First-principles data

rev-vdW-DF2 gives iridium at the rhodium position (IrRh) (site 2 of 2) in AgRh5La8 [I-4] (on 1 of 10 sublattice sites) a density of states within about 0.4 eV of the Fermi level of 0.610 states/eV per atom.
r2SCAN gives a neutral chlorine vacancy defect (VCl) (site 1 of 2) in In2YKCl6 [R3] (30-atom host supercell) a net spin moment of the cell of 1 μB and a largest spin moment on one atom of 0.146 μB.
PBEsol gives the (100) surface of SmScO3 (samarium scandate) [Pnma] (film thickness 5.7 Å) a mean distance to the nearest neighbour of 2.050 Å, a distance between the film's outermost nuclei of 4.594 Å and a shortest distance between two atoms of 1.979 Å.
r2SCAN predicts that Pt2Sc2Mg [P4/mbm] has a lattice constant a of 7.467 Å, a lattice constant c of 3.426 Å, a density of 8.771 g/cm³, a mean distance to the nearest neighbour of 2.761 Å and a shortest distance between two atoms of 2.730 Å.
r2SCAN gives the (110) surface of Al2CuNi2Pt [P4mm] (film thickness 4.1 Å) a mean distance to the nearest neighbour of 2.427 Å, a distance between the film's outermost nuclei of 2.383 Å and a shortest distance between two atoms of 2.372 Å.
HISS predicts that Au2LaGe2 [I4/mmm] has a density of states within about 0.4 eV of the Fermi level of 0.208 states/eV per atom.
r²SCAN+rVV10 gives CoTi2Ge2 [P4/mbm] a density of states within about 0.2 eV of the Fermi level of 0.519 states/eV per atom.
MACE-MPA-0 (machine-learned potential) predicts that the (100) surface of ZnO [Pnma] (14.2 Å film) has a surface energy of 0.65 J/m2.
HSE06 gives the (110) surface of MgZrPdAg [F-43m] (9.3 Å film) a density of states within about 0.2 eV of the Fermi level of 0.500 states/eV per atom.
CAM-B3LYP gives a neutral Ni-on-U antisite in UNiO4 [Imma] (24-atom cell) (remark: doubtful: the moment doesn't fit the electron count, so bands are partly filled on this k-mesh) a calculated gap between filled and empty levels of 0.000 eV, a net spin moment of the cell of 5 μB and a largest spin moment on one atom of 1.508 μB.
SevenNet-0 (machine-learned potential) gives Au2PtY [I4/mmm] (remark: without LO-TO splitting) a highest zone-center phonon frequency of 158 cm-1.
r2SCAN predicts that LaMg2As2 [P-3m1] has a formation energy of -1.13 eV/atom.
MS0 predicts that a neutral Ga vacancy in ZrAuGa2 [P4/mmm] (32-atom cell, from the pure elements) (remark: doubtful: it includes the strain energy of another functional's geometry) has a formation energy of 1.69 eV.
PBEsol predicts that the (100) surface of Al2BP3 [Imm2] (film thickness 5.4 Å) has a calculated band gap of 0.21 eV.
optB88-vdW predicts that the (010) surface of V2NbC [Cmcm] (film thickness 13.2 Å) (remark: doubtful: it includes the strain energy of another functional's geometry) has a surface energy of 2.97 J/m2.
SOGGA predicts that the (100) surface of Pd3Zr [I4/mmm] (film thickness 5.9 Å) has a work function of 4.26 eV.
HSE06 predicts that iodine at the selenium position (ISe) (next to 3 Cd and 1 Zn) in ordered Cd0.75Zn0.25Se0.5Te0.5 [Pm] (on 1 of 8 sublattice sites) has a calculated widest gap near the Fermi level of 1.270 eV and a calculated gap between filled and empty levels of 0.000 eV.
r2SCAN gives cadmium at the indium position (CdIn) (site 1 of 2) in ordered In0.5Ga0.25Al0.25As [P3m1] (on 1 of 8 sublattice sites) a substitution energy of 0.84 eV.
r2SCAN gives In2BaPo4 [I422] a hole mass (harmonic mean over directions) of 0.219 m_e, a shear modulus (Hill average) of 12.19 GPa, a Young's modulus (Hill average) of 30.59 GPa, an elastic constant C11 of 30.12 GPa, an elastic constant C12 of 14.57 GPa and an elastic constant C13 of 12.98 GPa.
revTPSS gives Ta substituting for Ge in stannite Cu2HgGeS4 [I-42m] (1 in 4) (remark: doubtful) a net spin moment of the cell of 0.333 μB and a largest spin moment on one atom of 0.138 μB.
r²SCAN+SOC gives the (11-20) surface of Y3C2 [R-3m] (film thickness 7.2 Å) a work function of 2.42 eV.
r2SCAN predicts that a neutral gold vacancy defect (VAu) (7-fold site) in In2Au4Sb [P2_1/m] (28-atom host supercell) has a density of states within about 0.4 eV of the Fermi level of 0.385 states/eV per atom.
HSE03 predicts that the (100) surface of In2La4O [I4/mmm] (film thickness 12.2 Å) has a calculated band gap of 0.00 eV.
PBEsol+U predicts that titanium at the molybdenum position (TiMo) in tetragonal barium molybdate (on 1 of 4 sublattice sites) has a net spin moment of the cell of 2.001 μB and a largest spin moment on one atom of 0.555 μB.
PBEsol gives SrCrNiP2 [I-4m2] a calculated band gap of 0.00 eV.
r2SCAN predicts that SnYLa2 [P4/mmm] has a lattice constant a of 4.860 Å and a lattice constant c of 5.199 Å.
r2SCAN predicts that the (10-10) surface of AlLa6Te2 [P-62m] (film thickness 7.5 Å) has a mean distance to the nearest neighbour of 3.215 Å, a distance between the film's outermost nuclei of 5.706 Å and a shortest distance between two atoms of 3.123 Å.
r²SCANh gives In7PAs6 [P1] a calculated widest gap near the Fermi level of 0.648 eV and a calculated gap between filled and empty levels of 0.648 eV.
r²SCAN+D3(BJ) predicts that Pd2S3 [Pmmn] has a calculated widest gap near the Fermi level of 0.250 eV and a calculated gap between filled and empty levels of 0.250 eV.
r²SCAN-L predicts that Ag2ScSb [P4/mmm] has a density of states within about 0.4 eV of the Fermi level of 0.301 states/eV per atom.
r2SCAN predicts that Cu2La2O5 [Pbam] has a density of states within about 0.4 eV of the Fermi level of 0.237 states/eV per atom.
PBEsol gives a neutral lanthanum self-interstitial (La_{i}) in Sn2ScLa9 [P4/mmm] (24-atom host supercell) a density of states within about 0.4 eV of the Fermi level of 1.210 states/eV per atom.